DFT results

ilmenite-type MnNiO3 in R-3, -3% biaxial strain in the (0001) plane
functional: r2SCAN meta-GGA
maximum local spin moment: 2.478 μB
ΔE vs. the undeformed cell: 22.36 meV atom⁻¹
mean in-plane stress σ∥ (positive = tensile): -13.16 GPa
experiment: unstrained MnNiO3 (R-3): ordered moment = 2.2 μB (for Mn, neutron diffraction)

La2NiGaC in No. 123
functional: PET-OMat-S (machine-learned potential)
min. optical phonon freq. at Γ (imag. as negative): 38.64 cm-1

Ta5Mo in No. 123
functional: PET-MAD-S 1.6 (machine-learned potential)
compression modulus: 151 GPa

Y2Ni4Ge2SbAs in No. 38
functional: PET-OMat-S (machine-learned potential)
compression modulus: 108 GPa

Al3B2As5 in No. 44
functional: PET-OMat-S (machine-learned potential)
remark: without LO-TO splitting
highest-frequency Γ mode without LO–TO splitting: 588 cm-1

MgZnSi in F-43m
functional: r2SCAN meta-GGA
electron-phonon resistivity at 300 K: 20.8 μΩ-cm

Si3C in R-3m
functional: DFT (PBEsol)
remark: without LO-TO splitting
highest-frequency Γ mode without LO–TO splitting: 744 cm-1

Cd2Si2AsN3 in No. 5
functional: PET-OMat-S (machine-learned potential)
remark: doubtful: it relaxed to a cell whose proportions differ from the given one's by over 8%
transverse sound velocity vt of the polycrystalline aggregate: 2.863 km s⁻¹
ΘD (elastic): 378.6 K

La2ScSnN in P4/mmm, on the lattice of La2YSnN
functional: TM
mean density of states in a window of roughly ±0.2 eV centred on EF: 0.939 states/eV per atom

In2BiSbO8 in Immm
functional: r2SCAN meta-GGA
remark: without LO-TO splitting
highest-frequency Γ mode without LO–TO splitting: 727 cm-1

NaAlPH in No. 186, at 7.5 GPa
functional: MACE-MPA-0 (machine-learned potential)
V/N: 14.9 A^3/atom

LiVPd2 in No. 123
functional: HSE06 hybrid DFT
V/N: 13.6 A^3/atom